MgHgSn2As2P2 (space group C2) by GGA-PBEsol -> energy of formation -0.14 eV/atom
InAl2P2Bi (space group Cm) by DFT-LDA -> elastic Debye temperature 299.7 K